First-principles data

Calculations on a 2D sheet of MoSSe (in-plane ε_xx = ε_yy = -1%) with GFN1-xTB (tight binding) yield an E(ε) − E(0) of 2.008 meV per atom and a mean in-plane 2D stress (positive = tensile) of -1.034 N/m.
Calculations on K2AgCoF6 (Fm-3m) ((001) biaxial strain, ε = +1%) with PET-OMat-S (machine-learned potential) yield an E(ε) − E(0) of 0.882 meV per atom and an average in-plane stress (σ_xx + σ_yy)/2 (tensile > 0) of 0.890 GPa.
With rigid-ion Morse (force field), we obtain for BaSrO2 (R-3m) (-4.5% biaxial strain in the (0001) plane, other dimensions held) an E(ε) − E(0) of 38.64 meV per atom and an average in-plane stress (σ_xx + σ_yy)/2 (tensile > 0) of -8.108 GPa.
With GFN1-xTB (tight binding), we obtain for Al8P3As5 (Pm) (-3.6% uniaxial strain along [001]) an E(ε) − E(0) of 9.159 meV per atom and an applied uniaxial stress (σ > 0 for tension) of -3.764 GPa.
Calculations on orthorhombic La2Ti2O7 (Cmc2_1) ((001) biaxial strain, ε = -1.5%) with PET-OMat-S (machine-learned potential) yield an E(ε) − E(0) of 3.894 meV per atom and an average in-plane stress (σ_xx + σ_yy)/2 (tensile > 0) of -3.229 GPa.
Calculations on Pd3Cd3Sb2 (Pm) ((010) biaxial strain, ε = +2%) with PET-OMat-S (machine-learned potential) yield an E(ε) − E(0) of 3.179 meV per atom and an average in-plane stress (σ_xx + σ_yy)/2 (tensile > 0) of 1.099 GPa.
Calculations on Ge5Si9 (R3m) ((10-10) in-plane biaxial strain of +3%, no out-of-plane cell relaxation) with MACE-MPA-0 (machine-learned potential) yield an E(ε) − E(0) of 21.61 meV per atom and an average in-plane stress (σ_xx + σ_yy)/2 (tensile > 0) of 5.037 GPa.
With r2SCAN, we obtain for In2GaAsSb2 (Pmn21) (+1.2% uniaxial strain along [100]) an E(ε) − E(0) of 0.955 meV per atom and an applied uniaxial stress (σ > 0 for tension) of 0.819 GPa.
Calculations on InGaS2 (P-6m2) ((0001) biaxial strain, ε = +4.5%) with optB88-vdW yield an E(ε) − E(0) of 28.91 meV per atom and an average in-plane stress (σ_xx + σ_yy)/2 (tensile > 0) of 3.693 GPa.
Calculations on CuFeI4 (Cm) ((001) biaxial strain, ε = -4.5%) with LDA (remark: doubtful) yield an E(ε) − E(0) of 28.39 meV per atom and an average in-plane stress (σ_xx + σ_yy)/2 (tensile > 0) of -4.064 GPa.
With PBE+D3(BJ)-ATM, we obtain for KSrCO3F (P-6m2) (+4.5% uniaxial strain along [0001], other dimensions held) an E(ε) − E(0) of 8.759 meV per atom and an applied uniaxial stress (σ > 0 for tension) of 3.516 GPa.
Calculations on In2GaAl2P5 (Cm) ((001) in-plane biaxial strain of -3%, no out-of-plane cell relaxation) with GFN1-xTB (tight binding) yield an E(ε) − E(0) of 23.02 meV per atom and an average in-plane stress (σ_xx + σ_yy)/2 (tensile > 0) of -5.652 GPa.
Calculations on GeSi3O8 (C2) ((100) in-plane biaxial strain of -2.4%, no out-of-plane cell relaxation) with MACE-MPA-0 (machine-learned potential) yield an E(ε) − E(0) of 2.315 meV per atom and an average in-plane stress (σ_xx + σ_yy)/2 (tensile > 0) of -1.009 GPa.
Calculations on tetragonal PbTiO3 (P4mm) (-0.75% uniaxial strain along [110]) with PBE yield an E(ε) − E(0) of 0.398 meV per atom and an applied uniaxial stress (σ > 0 for tension) of -1.256 GPa.
With MEAM (force field), we obtain for Co5Cu3 (Fmm2) (-1.5% biaxial strain in the (010) plane, other dimensions held) an E(ε) − E(0) of 7.741 meV per atom and an average in-plane stress (σ_xx + σ_yy)/2 (tensile > 0) of -7.489 GPa.
Calculations on a sheet of CdI2 (+1% biaxial strain in its plane) with vdW-DF2 yield an E(ε) − E(0) of 1.098 meV per atom and a mean in-plane 2D stress (positive = tensile) of 0.290 N/m.